DFT results

monoclinic HfO2 (P21/c), defect pair of substitutional Lu on the Hf site and a vacancy on the O sublattice (Lu_Hf–V_O), O site type: 3 × Hf at mean 2.08 Å, spin polarization 0 μB at q = -1 and 1 μB at q = -2
functional: HISS
remark: the pair isn't bound at some charges; such values missed their lab check
E_opt (vertical), electron photoionization to the conduction band from charge -2: 1.10 eV